First-principles data

Zn₃Cd₃MgSe₇ (R3m, no. 160) | PBEsol+D3(BJ) | m_e*: 0.09 m0
Sr₃Ba₃P₃I₂Cl (Cm, no. 8) | PBEsol (remark: doubtful) | m_e*: 0.46 m0
Ta₂La₄Na₂S₁₁O (P1, no. 1) | r2SCAN | m_e*: 0.96 m0
AsVO₄ (I4₁/amd, no. 141) | PBEsol | m_e*: 0.77 m0